a-InGaO (In:Ga = 1:2), O atom (bonded to 2 In and 1 Ga; 3.00 Å from the defect) at an O vacancy (charge 0; the missing O was bonded to 1 In and 2 Ga; nearest metals Ga at 1.2 Å, In at 2.2 Å, Ga at 2.6 Å, Ga at 2.8 Å and Ga at 3.5 Å)
functional: r²SCAN
remark: not checked against measurements; a learned potential made the glass; with the core hole its sign may differ
O 1s binding energy shift without final-state effects, relative to the O average in the defect-free film: -0.46 eV
initial-state O 1s core-level binding energy shift relative to the same atom in the defect-free structure: -0.14 eV

cubic gallium arsenide, Pt at the Ga position, charge +1, spin 1, about Cs symmetry, nucleus: Ga with 4 As at 2.44 to 2.47 Å, 4.04 Å from the atom with the most spin, mean of 3 alike
functional: PBEsol on HSE06 geometries
remark: the ground state is unsure; sensitive to the k-mesh
integrated spin magnetization in the atom's Voronoi volume: 0.028 electrons

clean wurtzite ZnO(101̄0), C atom (bonded to 3 H and O) of intact adsorbed MeOH, coverage 0.75 per nm²
functional: r2SCAN ΔSCF on r2SCAN+rVV10 geometries
remark: not checked against measurements
C 1s XPS chemical shift from C bound to 3 H and one O in gaseous methanol: -0.69 eV
initial-state part of the C 1s shift (relative to C bonded to 3 H and O in gaseous MeOH): 0.85 eV
final-state (screening) part of the C 1s shift (relative to C bonded to 3 H and O in gaseous MeOH): -1.54 eV

rhombohedral BTO (R3m), C at the Ba position
functional: HSE06
remark: not converged with the cell's size; the host's gap is unsure
(+1/+2) defect level below the bottom of the conduction band: 0.74 eV
donor ionization energy (0/+1): 0.30 eV

decomposition CH₂OH* → CH₂* + OH* on θ-CuAl₂(101) with Al/Cu termination
functional: r2SCAN+rVV10//rev-vdW-DF2
remark: the same calculation in rev-vdW-DF2 missed its lab check
transition-state energy relative to the adsorbed reactant: 0.61 eV

amorphous In-Ga-Zn oxide (In:Ga:Zn = 3:2:1), O atom (bonded to 2 Ga and 1 Zn; 3.99 Å from the defect) at interstitial H (charge -1; as a hydroxyl; nearest metals Zn at 2.4 Å, Zn at 2.6 Å, Ga at 2.7 Å, In at 2.7 Å and In at 3.0 Å)
functional: r²SCAN
remark: such values missed their lab check; a learned potential made the glass; metals trap two of the electrons, and in HSE06 such forms are almost never as stable as charge +1; includes a lasting rearrangement of the glass
oxygen-17 quadrupolar coupling C_Q: 5.33 MHz
electric-field-gradient (EFG) asymmetry η: 0.58

diamond(110) that is otherwise H-covered, reaction PH2* → PH* + H* (decomposition of an adsorbed fragment; the group's H moves to a surface C atom that is bonded to its site) at two bonded surface atoms (C-PH2 and bare C), 1.07 nm² cell
functional: transition-state theory on RPBE//r2SCAN+rVV10
remark: r2SCAN+rVV10 missed its lab check on barriers
log10 of the barrier-crossing rate constant (k in s⁻¹) at 700 °C: 9.7
log10 of the barrier-crossing rate constant (k in s⁻¹) at 900 °C: 10.3
log10 of the barrier-crossing rate constant (k in s⁻¹) at 1100 °C: 10.7

TiRu (Pm3̄m), bound Cl–vacancy pair, with the vacancy on the Ti site,, Cl next to 8 Ru and 5 Ti, including the vacancy's formation, Cl taken from HCl with release of H2, removed Ti referred to the pure element
functional: r²SCAN
remark: not checked against measurements
solution energy without ZPE correction: 5.69 eV
solution energy E_sol including zero-point energy: 5.67 eV